First-principles data

We ran r2SCAN on O-site N in amorphous In-Zn mixed oxide ([In]:[Zn] = 2:1) (charge 0, with N bonded to In at 2.11 Å, In at 2.14 Å, In at 2.24 Å) (remark: a learned potential made the glass) and found that its Bader charge of that N is -1.13 e.

When the nitrogen-on-oxygen substitutional defect in InGaZnO4 (amorphous, low density, 5.24 g/cm³) (charge 0, with N bonded to Zn at 1.96 Å, Ga at 1.96 Å, In at 2.19 Å) is calculated with r2SCAN (remark: a learned potential made the glass), the Bader charge of that N is -1.14 e.

When nitrogen substituting for oxygen in amorphous indium gallium zinc oxide (In:Ga:Zn = 2:2:1) (charge 0, with N bonded to Zn at 1.92 Å, In at 2.15 Å, In at 2.27 Å, In at 2.31 Å) is calculated with r2SCAN (remark: a learned potential made the glass), the Bader charge of that N is -1.22 e.

We ran r2SCAN on O-site N in amorphous In-Zn mixed oxide ([In]:[Zn] = 5:1) (charge 0, with N bonded to Zn at 1.87 Å, Zn at 1.98 Å, In at 2.09 Å) (remark: a learned potential made the glass) and found that its Bader charge of that N is -1.11 e.

When nitrogen substituting for oxygen in amorphous indium gallium zinc oxide (In:Ga:Zn = 1:4:1) (charge 0, with N bonded to Ga at 1.88 Å, Ga at 1.97 Å, Ga at 2.10 Å) is calculated with r2SCAN (remark: a learned potential made the glass), the Bader charge of that N is -1.20 e.

We ran r2SCAN on nitrogen substituting for oxygen in amorphous indium gallium zinc oxide (In:Ga:Zn = 1:3:2) (charge 0, with N bonded to Ga at 1.89 Å, Ga at 1.90 Å, Ga at 1.91 Å) (remark: a learned potential made the glass) and found that its Bader charge of that N is -1.22 e.

We ran r2SCAN on nitrogen substituting for oxygen in amorphous indium gallium zinc oxide (In:Ga:Zn = 5:1:3) (charge 0, with N bonded to Zn at 1.98 Å, In at 2.10 Å, In at 2.18 Å, Zn at 2.25 Å) (remark: a learned potential made the glass) and found that its Bader charge of that N is -1.16 e.

We ran r2SCAN on nitrogen substituting for oxygen in amorphous indium gallium zinc oxide (In:Ga:Zn = 1:1:4) (charge 0, with N bonded to Zn at 1.85 Å, Zn at 1.90 Å, Zn at 1.93 Å, In at 2.37 Å) (remark: a learned potential made the glass) and found that its Bader charge of that N is -1.21 e.